{"formula": "TaN", "sg": "P-6m2, #187", "case": "vacancy-mediated Y diffusion, substitutional on the Ta site, paired with V_Ta", "xc": "r2SCAN", "remark": "this method missed its lab check", "activation energy for diffusion with a frozen-in vacancy concentration [eV]": 2.96}
{"formula": "reaction in which the OH⁻ anion, accompanied by the N(CH3)4⁺ cation, splits the Si–C bond of Si(OH)F2–CH3 (a cluster model of a low-permittivity organosilicate) in water", "case": "3 additional explicit water molecules, 1 M preassociated etchant, associative pathway", "xc": "ωB97M-V/SMD//B3LYP-D4", "remark": "this method missed its lab check", "activation free energy at 25 °C (largest rise from the reactants or any earlier minimum) [kJ/mol]": 140.6, "log₁₀(k_TST/s⁻¹) per bond (25 °C, [preassociated etchant] = 1 M)": -11.8}